Relaxed structures from a DFT study of interstitial K at the perfect screw dislocation in Si (Fd-3m)

They can include metastable forms and reference structures, such as a clean host or a free molecule. Learned potentials proposed many of the starting structures, and made any amorphous part.

The defect in the dipole's cell (KSi576, charge +1), relaxed in r2SCAN:
577
Lattice="20.3435 -18.8596 1.9249 19.8426 18.8596 -1.9245 0 0 15.3992" pbc="T T T"
Si 28.891 9.822 -0.949
Si 13.288 8.959 -0.689
Si 26.652 9.094 -0.722
Si 13.281 6.605 -0.627
Si 15.506 9.769 -0.551
Si 24.411 13.015 -0.571
Si 17.763 5.875 -0.462
Si 24.435 5.927 -0.529
Si 19.974 9.04 -0.491
Si 22.194 9.847 -0.533
Si 15.509 12.126 -0.518
Si 22.19 12.205 -0.482
Si 19.98 6.684 -0.45
Si 17.726 12.931 -0.442
Si 17.788 3.522 -0.323
Si 17.707 15.286 -0.311
Si 19.917 16.105 -0.29
Si 15.73 0.362 -0.033
Si 39.071 0.387 0.009
Si 19.858 18.457 -0.044
Si 5.599 0.443 0.08
Si 24.645 -3.501 0.394
Si 13.502 -2.812 0.357
Si 5.488 2.787 0.357
Si 34.545 3.476 0.399
Si 26.87 -2.689 0.543
Si 28.851 0.554 0.474
Si 32.33 2.656 0.535
Si 11.318 -3.7 0.643
Si 7.719 3.509 0.606
Si 11.307 -6.018 0.719
Si 7.711 5.883 0.701
Si 29.148 -6.673 0.836
Si 30.017 6.686 0.86
Si 30.023 9.043 0.929
Si 9.055 -6.679 1.047
Si 9.926 6.649 1.048
Si 9.927 9.012 0.968
Si 31.369 -5.928 1.195
Si 27.757 6.055 1.201
Si 12.166 9.746 1.194
Si 25.54 9.865 1.249
Si 31.37 -3.56 1.299
Si 12.202 2.677 1.347
Si 14.41 5.84 1.344
Si 25.543 12.227 1.306
Si 6.764 -2.661 1.379
Si 27.72 3.746 1.353
Si 16.632 6.643 1.438
Si 23.319 6.711 1.406
Si 16.628 8.999 1.389
Si 23.317 9.069 1.375
Si 18.848 9.805 1.433
Si 14.387 12.904 1.396
Si 4.545 -3.482 1.501
Si 33.596 -2.812 1.537
Si 25.551 2.805 1.545
Si 14.423 3.483 1.489
Si 21.101 5.906 1.483
Si 18.842 12.16 1.476
Si 21.059 12.969 1.466
Si 10.283 -0.548 1.599
Si 18.911 2.736 1.635
Si 21.122 3.55 1.615
Si 21.033 15.322 1.606
Si 33.528 -0.468 1.843
Si 25.494 0.444 1.842
Si 23.33 -0.382 1.914
Si 2.202 0.419 1.906
Si 12.401 0.353 1.879
Si 18.973 0.386 1.901
Si 35.737 0.36 1.924
Si 16.77 -0.433 1.951
Si 6.678 -0.337 2.027
Si 19.162 -16.121 2.181
Si 21.372 -15.304 2.201
Si 21.274 -3.541 2.204
Si 16.828 -2.785 2.183
Si 21.349 -12.949 2.332
Si 19.088 -6.7 2.336
Si 21.306 -5.895 2.345
Si 14.617 -3.589 2.288
Si 23.485 -2.724 2.251
Si 35.671 2.704 2.273
Si 4.363 3.576 2.283
Si 16.887 -12.217 2.375
Si 23.568 -12.147 2.406
Si 16.877 -9.86 2.424
Si 23.566 -9.79 2.438
Si 19.099 -9.056 2.38
Si 14.632 -5.943 2.419
Si 14.665 -13.021 2.468
Si 25.791 -6.628 2.51
Si 10.153 -2.771 2.51
Si 12.416 -9.085 2.626
Si 25.786 -8.984 2.574
Si 12.417 -6.737 2.632
Si 28.044 -3.499 2.582
Si 31.16 3.49 2.574
Si 28.029 -5.867 2.699
Si 8.813 2.868 2.653
Si 31.154 5.856 2.705
Si 8.711 0.563 2.93
Si 28.785 0.578 2.92
Si 28.891 9.84 2.909
Si 7.934 -5.861 3.039
Si 11.059 5.846 3.041
Si 32.519 -6.766 3.114
Si 28.913 2.891 3.144
Si 7.946 -3.493 3.156
Si 30.253 -2.781 3.225
Si 11.061 3.481 3.181
Si 13.286 6.625 3.229
Si 26.646 6.753 3.178
Si 13.284 8.984 3.165
Si 26.655 9.103 3.158
Si 24.431 5.945 3.333
Si 15.507 9.774 3.299
Si 22.19 9.841 3.315
Si 15.505 12.13 3.332
Si 24.407 13.006 3.27
Si 17.754 5.869 3.386
Si 19.973 6.679 3.397
Si 19.97 9.035 3.356
Si 22.188 12.198 3.365
Si 17.722 12.937 3.409
Si 34.723 -3.6 3.453
Si 3.397 -2.715 3.484
Si 15.56 2.696 3.471
Si 17.775 3.513 3.522
Si 24.438 3.59 3.463
Si 17.703 15.292 3.542
Si 36.934 -2.789 3.556
Si 22.232 2.771 3.564
Si 19.912 16.107 3.565
Si 26.737 -0.35 3.721
Si 3.245 -0.375 3.821
Si 20.089 -0.404 3.85
Si 36.898 -0.436 3.795
Si 15.595 0.355 3.824
Si 22.275 0.42 3.821
Si 39.099 0.385 3.84
Si 19.846 18.457 3.832
Si 13.372 -0.46 3.927
Si 5.41 0.438 3.898
Si 32.515 0.36 3.862
Si 22.497 -16.092 4.1
Si 18.043 -15.343 4.142
Si 17.947 -3.571 4.122
Si 20.157 -2.755 4.099
Si 24.631 -3.491 4.238
Si 13.487 -2.803 4.206
Si 30.406 -0.564 4.151
Si 5.474 2.796 4.209
Si 18.011 -12.987 4.278
Si 24.688 -12.93 4.334
Si 20.231 -12.179 4.267
Si 20.222 -9.822 4.307
Si 22.444 -9.018 4.348
Si 15.754 -6.727 4.332
Si 22.436 -6.66 4.295
Si 17.972 -5.925 4.254
Si 34.53 3.49 4.257
Si 13.543 -12.24 4.439
Si 15.759 -9.083 4.365
Si 24.659 -5.853 4.39
Si 26.851 -2.675 4.357
Si 32.31 2.683 4.4
Si 26.911 -12.151 4.504
Si 13.54 -9.886 4.504
Si 26.912 -9.796 4.515
Si 11.256 -3.524 4.457
Si 7.659 3.685 4.493
Si 11.266 -5.897 4.556
Si 7.67 6.003 4.567
Si 29.151 -6.692 4.688
Si 30.017 6.661 4.696
Si 29.142 -9.049 4.762
Si 9.932 9.018 4.818
Si 30.019 9.023 4.77
Si 9.05 -6.659 4.907
Si 9.923 6.662 4.893
Si 31.404 -6.032 5.017
Si 27.795 5.914 5.044
Si 31.419 -3.713 5.091
Si 12.164 9.761 5.064
Si 25.524 9.889 5.101
Si 6.773 -2.693 5.2
Si 12.213 2.648 5.226
Si 27.794 3.545 5.153
Si 14.41 5.827 5.193
Si 16.628 8.997 5.239
Si 23.309 9.076 5.228
Si 25.528 12.239 5.162
Si 4.552 -3.498 5.34
Si 14.432 3.466 5.345
Si 21.09 5.911 5.333
Si 16.631 6.638 5.29
Si 23.306 6.72 5.259
Si 18.85 9.804 5.282
Si 18.846 12.161 5.324
Si 14.388 12.906 5.252
Si 21.065 12.972 5.315
Si 33.603 -2.817 5.38
Si 25.568 2.795 5.382
Si 8.691 0.533 5.45
Si 18.897 2.737 5.481
Si 21.105 3.557 5.462
Si 21.044 15.328 5.452
Si 25.648 0.446 5.638
Si 33.675 -0.457 5.694
Si 6.573 -0.369 5.732
Si 16.765 -0.437 5.75
Si 18.951 0.385 5.718
Si 23.432 -0.375 5.751
Si 2.206 0.417 5.806
Si 35.84 0.36 5.771
Si 12.297 0.323 5.874
Si 19.174 -16.125 6.028
Si 21.383 -15.313 6.048
Si 16.819 -2.787 6.021
Si 14.61 -3.595 6.132
Si 21.281 -3.533 6.057
Si 23.495 -2.717 6.106
Si 35.684 2.7 6.111
Si 4.361 3.575 6.14
Si 21.356 -12.957 6.18
Si 16.887 -12.211 6.227
Si 19.1 -9.051 6.232
Si 19.09 -6.696 6.189
Si 21.31 -5.889 6.197
Si 14.665 -13.013 6.328
Si 23.574 -12.155 6.256
Si 16.878 -9.855 6.276
Si 23.565 -9.799 6.286
Si 14.63 -5.949 6.26
Si 12.408 -9.087 6.447
Si 25.792 -9.019 6.418
Si 12.407 -6.73 6.433
Si 25.785 -6.658 6.352
Si 28.01 -3.514 6.396
Si 8.822 2.755 6.36
Si 31.13 3.488 6.439
Si 28.012 -5.879 6.539
Si 10.163 -2.881 6.504
Si 30.383 -0.599 6.645
Si 31.137 5.857 6.558
Si 28.889 9.82 6.749
Si 10.264 -0.576 6.781
Si 7.917 -5.856 6.899
Si 30.258 -2.903 6.929
Si 11.043 5.844 6.885
Si 32.515 -6.748 6.996
Si 7.916 -3.492 7.036
Si 11.03 3.477 7.003
Si 26.645 6.739 6.97
Si 13.287 8.959 7.01
Si 26.653 9.087 6.976
Si 28.914 2.788 7.07
Si 13.28 6.605 7.074
Si 15.506 9.768 7.149
Si 24.409 13.019 7.131
Si 17.761 5.876 7.24
Si 24.431 5.937 7.169
Si 19.972 9.041 7.21
Si 22.192 9.849 7.17
Si 15.508 12.126 7.181
Si 22.189 12.207 7.22
Si 34.72 -3.6 7.301
Si 3.416 -2.716 7.327
Si 15.578 2.704 7.332
Si 24.433 3.583 7.293
Si 19.978 6.685 7.252
Si 17.726 12.931 7.257
Si 36.929 -2.788 7.412
Si 22.224 2.77 7.4
Si 17.787 3.522 7.38
Si 17.707 15.285 7.388
Si 19.917 16.105 7.41
Si 26.644 -0.388 7.648
Si 32.404 0.32 7.565
Si 22.248 0.415 7.616
Si 13.565 -0.453 7.745
Si 3.377 -0.373 7.681
Si 20.051 -0.407 7.672
Si 36.892 -0.438 7.678
Si 15.728 0.362 7.666
Si 39.076 0.387 7.707
Si 19.859 18.456 7.655
Si 5.601 0.444 7.78
Si 20.143 -2.756 7.942
Si 28.761 0.542 7.875
Si 22.493 -16.09 7.962
Si 18.048 -15.339 7.986
Si 17.934 -3.568 7.968
Si 18.016 -12.985 8.125
Si 20.234 -12.18 8.113
Si 22.434 -6.666 8.144
Si 17.962 -5.924 8.103
Si 24.636 -3.51 8.085
Si 13.501 -2.812 8.057
Si 5.488 2.787 8.058
Si 34.53 3.469 8.091
Si 24.69 -12.93 8.193
Si 20.223 -9.825 8.155
Si 15.752 -9.083 8.216
Si 22.444 -9.022 8.195
Si 15.743 -6.726 8.182
Si 24.658 -5.868 8.236
Si 26.858 -2.706 8.22
Si 32.312 2.645 8.212
Si 13.528 -12.228 8.291
Si 11.317 -3.701 8.343
Si 7.72 3.509 8.306
Si 26.906 -12.132 8.403
Si 13.524 -9.864 8.351
Si 26.908 -9.782 8.393
Si 11.306 -6.019 8.419
Si 7.711 5.884 8.401
Si 29.148 -6.685 8.529
Si 30.014 6.673 8.549
Si 29.146 -9.046 8.613
Si 30.021 9.033 8.624
Si 9.054 -6.681 8.747
Si 9.926 6.65 8.748
Si 9.927 9.013 8.669
Si 31.371 -5.938 8.873
Si 31.38 -3.575 8.948
Si 27.74 3.687 8.945
Si 27.762 6.01 8.876
Si 12.164 9.751 8.892
Si 25.541 9.864 8.943
Si 12.203 2.677 9.048
Si 14.41 5.842 9.046
Si 25.543 12.226 9.004
Si 6.764 -2.66 9.08
Si 16.631 6.644 9.14
Si 23.319 6.711 9.108
Si 16.627 9 9.091
Si 23.317 9.069 9.077
Si 18.846 9.806 9.135
Si 14.385 12.906 9.094
Si 4.545 -3.479 9.203
Si 33.597 -2.812 9.227
Si 25.552 2.804 9.216
Si 14.423 3.484 9.191
Si 21.101 5.906 9.184
Si 18.841 12.161 9.178
Si 21.057 12.969 9.168
Si 10.284 -0.548 9.301
Si 18.912 2.736 9.338
Si 21.123 3.55 9.317
Si 21.031 15.323 9.307
Si 25.436 0.44 9.438
Si 33.511 -0.464 9.493
Si 16.77 -0.434 9.65
Si 23.288 -0.393 9.589
Si 2.203 0.419 9.607
Si 12.403 0.354 9.58
Si 18.972 0.385 9.596
Si 35.726 0.358 9.602
Si 6.678 -0.336 9.728
Si 19.162 -16.122 9.882
Si 21.372 -15.305 9.902
Si 21.265 -3.546 9.9
Si 16.827 -2.787 9.882
Si 23.474 -2.731 9.941
Si 21.349 -12.951 10.032
Si 19.084 -6.704 10.035
Si 21.302 -5.9 10.043
Si 14.616 -3.591 9.988
Si 35.659 2.7 9.966
Si 4.364 3.576 9.984
Si 16.882 -12.222 10.074
Si 23.567 -12.149 10.106
Si 16.874 -9.864 10.123
Si 23.564 -9.793 10.137
Si 19.096 -9.06 10.079
Si 14.63 -5.945 10.119
Si 14.659 -13.027 10.165
Si 25.787 -6.635 10.207
Si 10.154 -2.771 10.21
Si 12.414 -9.09 10.324
Si 25.784 -8.989 10.274
Si 12.415 -6.742 10.331
Si 28.04 -3.52 10.259
Si 28.808 0.488 10.321
Si 31.151 3.475 10.251
Si 28.028 -5.884 10.392
Si 8.814 2.869 10.353
Si 31.149 5.844 10.397
Si 8.712 0.563 10.631
Si 28.894 9.835 10.603
Si 7.934 -5.862 10.738
Si 11.059 5.848 10.742
Si 32.516 -6.759 10.809
Si 28.903 2.843 10.762
Si 26.65 6.74 10.847
Si 26.659 9.093 10.845
Si 7.947 -3.494 10.856
Si 30.268 -2.858 10.885
Si 11.061 3.482 10.881
Si 13.284 6.63 10.93
Si 13.281 8.991 10.867
Si 24.437 5.933 11.029
Si 15.506 9.777 11
Si 22.191 9.84 11.016
Si 15.502 12.133 11.032
Si 24.408 13.005 10.968
Si 34.721 -3.598 11.147
Si 17.756 5.868 11.087
Si 19.975 6.678 11.098
Si 19.971 9.034 11.057
Si 22.188 12.198 11.066
Si 17.719 12.939 11.109
Si 3.396 -2.714 11.185
Si 15.562 2.696 11.172
Si 17.778 3.512 11.224
Si 24.461 3.576 11.156
Si 17.699 15.295 11.242
Si 36.932 -2.789 11.253
Si 26.642 -0.428 11.26
Si 22.246 2.77 11.263
Si 19.909 16.108 11.265
Si 3.244 -0.375 11.522
Si 20.083 -0.406 11.547
Si 36.888 -0.435 11.482
Si 15.6 0.355 11.526
Si 22.267 0.418 11.511
Si 32.544 0.359 11.536
Si 39.092 0.385 11.534
Si 19.839 18.458 11.53
Si 13.376 -0.46 11.627
Si 5.409 0.439 11.599
Si 30.477 -0.651 11.674
Si 22.498 -16.092 11.801
Si 18.034 -15.346 11.84
Si 17.946 -3.573 11.822
Si 20.156 -2.758 11.798
Si 24.616 -3.503 11.93
Si 13.489 -2.804 11.906
Si 5.474 2.797 11.909
Si 18.008 -12.99 11.977
Si 24.689 -12.93 12.034
Si 20.228 -12.182 11.966
Si 20.218 -9.826 12.006
Si 22.441 -9.023 12.047
Si 15.752 -6.729 12.031
Si 22.431 -6.666 11.994
Si 17.97 -5.928 11.954
Si 26.84 -2.704 12.032
Si 34.519 3.484 11.956
Si 13.538 -12.246 12.137
Si 15.756 -9.086 12.064
Si 24.654 -5.863 12.089
Si 32.292 2.678 12.09
Si 26.911 -12.15 12.204
Si 13.537 -9.891 12.202
Si 26.911 -9.795 12.216
Si 11.257 -3.525 12.157
Si 7.659 3.686 12.193
Si 11.266 -5.899 12.255
Si 7.671 6.004 12.267
Si 29.151 -6.689 12.389
Si 30.032 6.669 12.391
Si 29.141 -9.047 12.464
Si 9.931 9.023 12.52
Si 30.025 9.03 12.469
Si 9.051 -6.662 12.604
Si 9.923 6.665 12.593
Si 31.407 -6.037 12.721
Si 27.799 5.967 12.737
Si 31.424 -3.718 12.797
Si 12.162 9.767 12.769
Si 25.529 9.881 12.793
Si 6.773 -2.693 12.9
Si 12.213 2.648 12.925
Si 27.818 3.626 12.879
Si 14.409 5.829 12.892
Si 16.628 8.998 12.938
Si 23.313 9.069 12.927
Si 25.53 12.233 12.858
Si 4.552 -3.499 13.04
Si 14.432 3.467 13.044
Si 21.096 5.907 13.032
Si 16.631 6.639 12.989
Si 23.314 6.711 12.957
Si 18.849 9.805 12.981
Si 18.845 12.162 13.023
Si 14.387 12.908 12.954
Si 21.064 12.973 13.014
Si 33.606 -2.819 13.079
K 28.417 0.826 13.096
Si 25.591 2.78 13.082
Si 8.691 0.533 13.15
Si 18.905 2.736 13.182
Si 21.116 3.553 13.162
Si 21.043 15.329 13.151
Si 25.584 0.396 13.313
Si 33.681 -0.459 13.388
Si 6.573 -0.37 13.432
Si 18.96 0.384 13.424
Si 16.772 -0.436 13.453
Si 23.385 -0.397 13.458
Si 2.201 0.418 13.506
Si 35.845 0.36 13.466
Si 12.298 0.323 13.573
Si 19.169 -16.125 13.726
Si 21.38 -15.313 13.747
Si 16.822 -2.786 13.722
Si 14.613 -3.594 13.832
Si 21.277 -3.541 13.758
Si 23.494 -2.734 13.809
Si 35.68 2.699 13.809
Si 4.36 3.576 13.839
Si 21.355 -12.957 13.88
Si 16.883 -12.215 13.926
Si 19.097 -9.054 13.932
Si 19.088 -6.699 13.889
Si 21.308 -5.895 13.897
Si 14.66 -13.017 14.027
Si 23.574 -12.154 13.956
Si 16.876 -9.857 13.976
Si 23.566 -9.797 13.987
Si 14.632 -5.947 13.959
Si 12.412 -9.083 14.146
Si 25.794 -9.015 14.118
Si 12.409 -6.727 14.132
Si 25.786 -6.652 14.053
Si 28.008 -3.496 14.106
Si 8.822 2.755 14.059
Si 28.013 -5.867 14.239
Si 10.163 -2.882 14.203
Si 31.154 3.511 14.164
Si 31.143 5.876 14.265
Si 10.265 -0.577 14.479
Si 30.486 -0.639 14.524
Si 7.918 -5.858 14.596
Si 11.043 5.844 14.583
Si 32.511 -6.739 14.709
Si 7.916 -3.494 14.734
Si 30.269 -2.932 14.656
Si 11.029 3.477 14.702
Si 26.642 6.749 14.68
Si 28.954 2.913 14.936
Si 34.717 -3.598 15.006
Si 3.416 -2.716 15.025
Si 15.579 2.704 15.029
Si 24.452 3.568 14.999
Si 36.926 -2.786 15.114
Si 22.236 2.768 15.103
Si 32.48 0.333 15.305
Si 22.261 0.417 15.345
Si 13.566 -0.453 15.444
Si 3.375 -0.373 15.379
Si 20.061 -0.406 15.383
Si 26.687 -0.359 15.428
Si 36.885 -0.436 15.383
Si 20.149 -2.756 15.646
Si 22.492 -16.089 15.661
Si 18.046 -15.338 15.684
Si 17.938 -3.566 15.669
Si 18.016 -12.984 15.824
Si 20.234 -12.178 15.812
Si 22.438 -6.662 15.845
Si 17.965 -5.922 15.804
Si 24.691 -12.929 15.893
Si 20.224 -9.823 15.854
Si 15.755 -9.079 15.916
Si 22.445 -9.019 15.896
Si 15.746 -6.723 15.882
Si 24.662 -5.861 15.937
Si 13.535 -12.22 15.992
Si 26.906 -12.129 16.102
Si 13.527 -9.857 16.052
Si 26.909 -9.779 16.093
Si 29.145 -9.038 16.314
